Simulation summary

CeNiAl (P-62m); r2SCAN; ρ(300 K): 76.6 μΩ cm
MgFeAlH6 (F-43m); r2SCAN; highest magnetic moment on any atom: 0.55 μ_B; magnetization: 0.17 T; magnitude of the spin polarization at the Fermi level: 71 %; energy of the lowest non-ferromagnetic order relative to the ferromagnetic state: 48 meV per magnetic atom
ClLuO<sub>4</sub>Sb<sub>2</sub> (R-3m, rhombohedral); r2SCAN; enthalpy of formation: -2.05 eV per atom
Sc(SCN)S (P4/nmm, tetragonal); r2SCAN+rVV10; calculated bandgap energy: 0.00 eV